Computed values

crystal, symmetry, system, functional, remark, result
PtSSe, C2/m, -1.2% biaxial strain in the (100) plane, r2SCAN+D3(BJ), -, lowest optical phonon at the zone centre (negative if imaginary) 101.5 cm⁻¹
Hg2SnTe2Se2, P2, at 6 GPa, DFT-PBEsol, -, lowest optical phonon at the zone centre (negative if imaginary) 20.21 cm⁻¹
Gd3AlC, Pm-3m, (001) plane strained biaxially by -1.2%, HSEsol, -, lowest optical phonon at the zone centre (negative if imaginary) 59.45 cm⁻¹
Zn4SSe2Te, P-4m2, -, Stillinger-Weber (force field), -, lowest optical phonon at the zone centre (negative if imaginary) 75.62 cm⁻¹
Ag2SnSSe2, Cmc21, -, DFT-PBEsol, -, lowest optical phonon at the zone centre (negative if imaginary) 25.93 cm⁻¹; mean lattice thermal conductivity at 300 K 0.611 W/(m K); mean lattice thermal conductivity at 300 K with a single isotope of each element 0.612 W/(m K)
ScIn3GaN5, R3m, (0001) plane strained biaxially by -2.25%, PET-MAD-S 1.6+D3(BJ) (machine-learned potential), -, lowest optical phonon at the zone centre (negative if imaginary) 47.73 cm⁻¹
2H-tungsten(IV) selenide, -, strained +3% in shear between [11-20] and [0001], GFN1-xTB (tight binding), doubtful: it relaxed to a cell whose proportions differ from the given one's by over 8%, lowest optical phonon at the zone centre (negative if imaginary) 21.40 cm⁻¹
chalcopyrite silver gallium disulfide, -, -, hybrid DFT (HSE06), -, lowest optical phonon at the zone centre (negative if imaginary) 40.37 cm⁻¹
H6O2ICl, R3m, -3% biaxial strain in the (0001) plane, HSE06+D3, -, lowest optical phonon at the zone centre (negative if imaginary) 57.36 cm⁻¹
MgZrIrCo, F-43m, "ε_biax = +3% in the (110) plane, all other strains zero", hybrid DFT (HSE06), -, lowest optical phonon at the zone centre (negative if imaginary) 161.4 cm⁻¹
NbCoRuSi2, I-4m2, -, PET-OMat-S (machine-learned potential), -, lowest optical phonon at the zone centre (negative if imaginary) 93.54 cm⁻¹
Hg4SeTe3, R3m, -, DFT-PBEsol, -, lowest optical phonon at the zone centre (negative if imaginary) 17.36 cm⁻¹; mean lattice thermal conductivity at 300 K 1.200 W/(m K); lattice thermal conductivity across the c axis at 300 K 1.284 W/(m K); mean lattice thermal conductivity at 300 K with a single isotope of each element 1.202 W/(m K)
Ba2BiSbO6, R-3, at 2 GPa, DFT-PBEsol, -, lowest optical phonon at the zone centre (negative if imaginary) 21.89 cm⁻¹; mean electronic relative permittivity 5.489; long-wavelength refractive index (mean over directions) 2.343; birefringence (extraordinary less ordinary index) -0.055
Zr2VB4, Immm, on the lattice of Ta2VB4, DFT (r2SCAN), -, lowest optical phonon at the zone centre (negative if imaginary) 207.3 cm⁻¹
SiGe, P63mc, (10-10) plane strained biaxially by +0.5%, DFT (LDA), -, lowest optical phonon at the zone centre (negative if imaginary) 64.95 cm⁻¹
AuIn2, Fm-3m, -0.8% uniaxial strain along [111], AM05, -, lowest optical phonon at the zone centre (negative if imaginary) 119.1 cm⁻¹